Simulation summary

## Rb2KCoF6 [P4/m]
r²SCAN+U results
atomic volume: 16.8 Å^3/atom

## nickel hydroxide [#164]
DFT-r2SCAN results
net spin moment: 0.00 μ_B/atom

## NaNbCl6 [P312]
DFT-HSE06 results
calculated E_gap: 3.35 eV

## CMn₂P₂Sr₂ [#12]
DFT-r2SCAN results
net spin moment: 0.00 μ_B/atom